First-principles data

compound	symmetry	theory	bulk modulus [GPa]
RhPt2Al3	P4/mmm	PET-OMAD-S (machine-learned potential)	189